Calculated properties

With rev-vdW-DF2, we obtain for one Rh atom filling a monovacancy 2.1 Å beneath the Ru(0001) surface (remark: this method missed its lab check on pure metals) a formation energy of substitutional Rh on the Ru site (referenced to the elemental solids) of 0.15 eV and an energy change on moving the impurity to this site from an equivalent site 4.2 Å below the surface of 0.20 eV.